{"compound": "4H-ZnS", "space_group": "P63mc", "method": "r²SCANh", "calculated band gap [eV]": 3.41, "expt.": "band gap 3.85 eV (4H)"}